Computed values

crystal  case  functional  remark  ΔZPE of the forward barrier for H [eV]  zero-point energy correction to the forward activation energy, with deuterium [eV]  ZPE(transition state) − ZPE(final state) for hydrogen [eV]  zero-point energy correction to the reverse barrier for deuterium [eV]  ZPE(final state) − ZPE(initial state), H isotope [eV]  difference in zero-point energy between products and reactants, with deuterium [eV]
regular hafnium-oxygen bond near the interface of amorphous HfO2 on amorphous In3GaZn2O8  1.7 Å into the amorphous HfO2 from interface 2, total charge 0, reaction: Hf-O + H2 → Hf-H + H-O  r²SCAN  one path at one site in one model; only H's modes are counted; not checked against measurements  -0.032  -0.023  -0.121  -0.086  0.089  0.063